Computed values

Task: estimate the HSE06 result for Mn on Si's site in 3C-SiC (F-43m) (3C polytype, charge -1, spin 2, about Cs symmetry, nucleus: C with 3 Si at 1.82 to 1.85 Å and 1 Mn at 2.02 Å, 2.02 Å from the atom with the most spin).
Answer: A(¹³C) principal value (smallest in magnitude) -6.15 MHz, intermediate-magnitude principal value of the ¹³C hyperfine tensor -8.43 MHz, largest-magnitude principal value of the ¹³C hyperfine tensor -11.0 MHz and core contribution to A_iso(¹³C) 1.18 MHz

Q: What does HSE06 give for mercury on a lattice site (Hg_C) in C (carbon) (No. 227) (charge 0, spin 1, about C2v symmetry, nucleus: C with 4 C at 1.51 to 1.55 Å, 4.61 Å from the atom with the most spin, mean of 4 alike)?
A: The A(¹³C) principal value (smallest in magnitude) is 7.49 MHz, the intermediate-magnitude principal value of the ¹³C hyperfine tensor is 7.56 MHz, the largest-magnitude principal value of the ¹³C hyperfine tensor is 11.2 MHz and the core contribution to A_iso(¹³C) is -1.01 MHz.